DFT results

compound & space group & case & method & remark & result \\
\hline
orthorhombic Yb$_2$FeC$_4$ & Ibam & - & r²SCAN & - & D(E$_F$) 0.74 per eV per atom \\
rhombohedral NiIr$_4$ & R$\bar{3}$m & 193Ir nuclear gamma resonance (NGR) spectrum & r²SCAN & - & ⟨δ⟩ relative to Ir metal 0.22 mm/s \\
monoclinic MgGe$_2$Br$_6$ & C2/m & - & r2SCAN+rVV10 & - & formation enthalpy -0.9 eV per atom \\
monoclinic CaMn$_2$Bi$_2$ & P2$_1$/m & - & r²SCAN & - & calcium electric field gradient (V$_{zz}$) -0.56 ×10²¹ V/m²; calcium electric field gradient (EFG) asymmetry parameter 0.10; magnitude of the Ca quadrupole coupling constant 0.554 MHz; highest nuclear quadrupole resonance frequency of calcium 0.119 MHz \\
monoclinic KSr$_2$PuO$_6$ & P2$_1$/c & - & r²SCAN & - & mean atomic volume 16 Å³/atom \\
cubic Sr$_3$Rh$_4$Sb$_4$ & I$\bar{4}$3m & - & r²SCAN & - & interband part of Im ε(ω) at a photon energy of 3 eV 10; interband part of Im ε(ω) at a photon energy of 5 eV 6.6 \\
triclinic C$_{30}$H$_{18}$N$_6$O$_4$S$_{12}$ & P$\bar{1}$ & - & HSE & - & calculated E$_g$ (direct) 1.08 eV; bandgap calculated with spin–orbit coupling (SOC) 1.06 eV \\
tetragonal HfCu & P4/nmm & - & r²SCAN & - & 450 nm reflectance 59 %; 550 nm reflectance 53 %; 633 nm reflectance 53 %; 650 nm reflectance 53 % \\
monoclinic Ca$_3$AgZn & P2$_1$/m & - & r²SCAN & - & 3d-projected local density of states at the Fermi level per eV per calcium atom 0.57; 4d-projected local density of states at the Fermi level per eV per silver atom 0.021; 3d-projected local density of states at the Fermi level per eV per zinc atom 0.006 \\
GaCr3N2 & Cmcm & - & HSE & - & calculated energy band gap 0.0 eV \\
tetragonal ScIrAu$_2$ & P4/mmm & - & r²SCAN & metallic, and in good metals electrons carry most of the heat & bulk/shear modulus ratio 2.67; longitudinal elastic wave velocity (v$_l$) 4.15 km s⁻¹; transverse wave speed c$_T$ 2.08 km s⁻¹; Debye sound velocity v$_D$ 2.33 km s⁻¹; Debye characteristic temperature 272 K; theoretical minimum κ$_L$ 0.71 W/(m·K) \\
orthorhombic Li$_2$YCl$_5$ & Cmcm & - & r2SCAN+rVV10 shifted to the HSE06 gap & - & index of refraction for a-polarized light (589 nm) 1.69; n$_b$(589 nm) 1.71; refractive index n$_c$ at 589 nm 1.74 \\
cubic K$_4$MnCl$_6$ & Im$\bar{3}$m & - & HSE & - & calculated energy band gap 4.9 eV \\
monoclinic C$_{26}$H$_{26}$F$_2$O$_2$Ti & C2 & - & r2SCAN+rVV10 & - & mean Bader charge on titanium atoms 2.04 e; mean Bader charge on hydrogen atoms 0.07 e; mean Bader charge on carbon atoms 0.00 e; mean Bader charge on oxygen atoms -1.17 e; mean Bader charge on fluorine atoms -0.72 e \\
tetragonal La$_3$As$_2$O$_7$Br & P4$_2$/mnm & - & r²SCAN & - & calculated energy band gap 3.5 eV \\
orthorhombic Rb$_2$BaNpO$_5$ & Immm & - & r²SCAN & - & electron effective mass along a 1.9 m₀; electron m* (∥ b) 4.6 m₀ \\
trigonal SrAl$_2$Si$_2$ & P$\bar{3}$m1 & - & r²SCAN & - & formation enthalpy -0.4 eV per atom \\
tetragonal CrPdAu$_2$ & P4/mmm & - & r²SCAN & - & distance between the nearest chromium and gold atoms 2.83 Å; distance between the nearest palladium and gold atoms 2.83 Å \\
KNiNpSe3 & P21/m & - & r2SCAN+rVV10 & - & D(E$_F$) 0.26 per eV per atom \\
tetragonal CuAl$_2$ & I4$_1$/amd & - & r²SCAN & - & bare conduction-electron plasma energy E$_p$ 7.33 eV; unscreened plasma energy (minimum over polarisation directions) 5.46 eV; lowest plasmon energy 16.07 eV; −ε$_1$/ε$_2$ at 633 nm 0.69; solar absorptance of an opaque sample 23 %; light transmittance τ$_v$ of a 10 nm layer 12 % \\
hexagonal Gd$_3$MgAlS$_7$ & P6$_3$ & - & r²SCAN & - & bulk/shear modulus ratio 1.62; longitudinal elastic wave velocity (v$_l$) 4.83 km s⁻¹; transverse wave speed c$_T$ 2.81 km s⁻¹; Debye sound velocity v$_D$ 3.11 km s⁻¹; Debye characteristic temperature 334 K; theoretical minimum κ$_L$ 0.76 W/(m·K) \\
tetragonal LaY$_2$Au$_3$ & P4/mmm & - & r²SCAN & - & mean La Bader volume 23.1 Å^3; mean Y Bader volume 15.5 Å^3; mean Au Bader volume 30.4 Å^3 \\
trigonal AgSb(PO$_4$)$_2$ & P$\bar{3}$ & - & r2SCAN shifted to the HSE06 gap & - & long-wavelength refractive index 1.73; optical permittivity ε$_{opt}$ 3.00; index of refraction at 589 nm 1.75; optical anisotropy Δn in the long-wavelength limit 0.058; optical birefringence at 589 nm 0.064; Abbe number V$_d$ 49 \\
monoclinic Tm(OH)$_2$Cl & P2$_1$/m & - & r2SCAN+rVV10 & - & number of electrons in occupied 5d states per Tm atom 1.2; centre of gravity of the occupied Tm 5d states with respect to the top of the valence band -3.04 eV; number of electrons in occupied 2p states per O atom 5.0; centre of gravity of the occupied O 2p states with respect to the top of the valence band -3.02 eV; number of electrons in occupied 1s states per H atom 0.3; centre of gravity of the occupied H 1s states with respect to the top of the valence band -5.70 eV \\